Simulation summary

Compound	Space group	Theory	Result
MoW3S2Se6	Pm	LDA	atomic volume 19.2 Å3/atom
Al9HgMnMo	P-6m2	MACE-MPA-0 (machine-learned potential)	elastic stiffness constant C44 8.72 GPa